First-principles data

According to HSE06, neutral antisite Al on the Pt sublattice (Al_Pt) in orthorhombic SrPtCuAl5 (Imm2) (supercell size: 32 atoms, reference: pure elements) (remark: doubtful: it includes the strain energy of another functional's geometry) has a formation enthalpy of 3.20 eV.

At the r2SCAN level, neutral antisite Zr on the Hf sublattice (Zr_Hf) in monoclinic Ca2HfZrSb4 (P2/m) (32-atom simulation cell) shows a mean density of states in a window of roughly ±0.4 eV centred on EF of 0.213 states/eV per atom.

At the r2SCAN level, monoclinic FePt2Au3 (Cm) shows a magnetization M of 0.61 μB/atom.

At the PBEsol+DMFT level, Sb substituting for Co in C15 TaCo2 (Fd-3m) (1 in 16) shows a largest lasting magnetic moment of any d shell in the paramagnetic regime of 0.248 μ_B and a max. instantaneous d moment of 1.505 μ_B.

According to LDA, a substitutional Co atom (Co_Rh) in face-centered cubic Rh (1 in every 27 substituted) has a mean density of states in a window of roughly ±0.4 eV centred on EF of 1.449 states/eV per atom, a spin polarization around the Fermi energy of 1.35 %, a total spin moment ms of the cell of 1.631 μ_B and a maximum local spin moment of 1.140 μ_B.

According to MS-PBEl, rhombohedral NbBSe (R-3m) has a mean density of states in a window of roughly ±0.2 eV centred on EF of 0.223 states/eV per atom.

According to MACE-MPA-0 (machine-learned potential), cubic MgRh2 (Fd-3m) has a bulk modulus B of 133 GPa.

At the HSE06 level, tetragonal HfGeO4(100) (P-42_1m) (6.9 Å slab) shows an ionisation energy of 8.72 eV.